First-principles data

compound & symmetry & case & method & E_vac − E_VBM [eV] \\
\hline
Sc3GaO6 & Ia-3 & (111) face & r²SCAN & 6.49 \\
AcCu7In6O14 & R-3 & (12-32) face & r²SCAN & 4.70 \\